non-spin-polarized r²SCAN+rVV10//rev-vdW-DF2 in VASP run on MoF3* → MoF2* + F* on Mo(110) (remark: the same calculation in rev-vdW-DF2 missed its lab check; these minima needn't be the lowest) finished: forward E_b with the local minimum just ahead of the TS on the path as initial state = 0.026 eV, reverse activation barrier from the local minimum immediately after the transition state = 0.847 eV